DFT results

r2SCAN+rVV10 predicts that the rhombohedral NiS(112̄0)/monoclinic Y₂SiO₅(201̄) interface (remark: this method failed a lab check: work of separation) has a W_sep of 0.671 J/m2. r2SCAN+rVV10 gives the cubic Na(110)/hexagonal Nd(0001) interface a W_sep of 0.982 J/m2, a minimum interfacial distance of 3.50 Å and a ΔΦ (film relative to the substrate) of -0.402 eV. r2SCAN+rVV10 gives the cubic PdCu₃(100)/orthorhombic ScAlN₂(010) [wurtzite (10-10)] interface (remark: this method failed a lab check: work of separation) a W_sep of 2.17 J/m2. r2SCAN+rVV10 predicts that the Pt₃Sn(111)/LaOBr(001) interface (remark: this method failed a lab check: a work of adhesion's change between two substrates) has a W_sep of 0.370 J/m2, a work of adhesion (limited to the metal's work of cohesion) of 0.367 J/m2 and a contact angle of 142 °. r2SCAN+rVV10 gives Im-3m Li(110) on P63/mcm Sc5Ge3(10-10) a W_sep of 1.70 J/m2, a minimum interfacial distance of 2.58 Å and a ΔΦ (film relative to the substrate) of -1.33 eV. r2SCAN+rVV10 predicts that the rhombohedral Ga₂O₃(101̄1)/cubic BP(110) interface has a W_sep of 2.39 J/m2, a minimum interfacial distance of 1.45 Å and an interfacial dipole of -0.765 eV. r2SCAN+rVV10 gives Pmc21 ScAlN2(010) [wurtzite (10-10)] on Cmcm Sr2Ta2O7(010), fit 2 a W_sep of 1.36 J/m2, a minimum interfacial distance of 2.21 Å and an interfacial dipole of 0.463 eV. r2SCAN+rVV10 gives the cubic PtP₂(100)/orthorhombic BaTiO₃(100) interface a W_sep of 1.20 J/m2, a minimum interfacial distance of 1.64 Å and an interfacial dipole of 1.23 eV. r2SCAN+rVV10 predicts that the cubic SiGe(110)/SiC(110) (F4̄3m) interface has a W_sep of 3.01 J/m2, a minimum interfacial distance of 1.88 Å and an interfacial dipole of 0.187 eV. r2SCAN+rVV10 gives the cubic Pd(110)/tetragonal Bi₂O₂Se(103) interface (remark: this method failed a lab check: work of separation) a W_sep of 1.97 J/m2. r2SCAN+rVV10 gives F-43m TiCoSb(110) on F-43m BN(110) a W_sep of 1.25 J/m2, a minimum interfacial distance of 1.89 Å and an interfacial dipole of -1.27 eV. r2SCAN+rVV10 predicts that the orthorhombic MoO₃(100)/cubic HfO₂(110) interface has a W_sep of 0.775 J/m2, a minimum interfacial distance of 2.21 Å and an interfacial dipole of 1.05 eV. r2SCAN+rVV10 predicts that the orthorhombic Pd₃S(001)/TiSi₂(010) (Fddd) interface, coincidence cell 3 has a W_sep of 3.47 J/m2, a minimum interfacial distance of 2.32 Å and a ΔΦ (film relative to the substrate) of 0.620 eV. r2SCAN+rVV10 gives the tetragonal SrNb₄O₆(001)/cubic V(100) interface, coincidence cell 4 a W_sep of 2.33 J/m2, a minimum interfacial distance of 1.95 Å and a ΔΦ (film relative to the substrate) of -0.805 eV. r2SCAN+rVV10 predicts that the tetragonal VNi₃(001)/tetragonal BaWO₄(001) interface (remark: this method failed a lab check: work of separation) has a W_sep of 1.63 J/m2. r2SCAN+rVV10 gives the orthorhombic Ag₂O₃(010)/hexagonal MoSe₂(0001) interface a W_sep of 0.617 J/m2, a minimum interfacial distance of 1.69 Å and an interfacial dipole of 1.42 eV.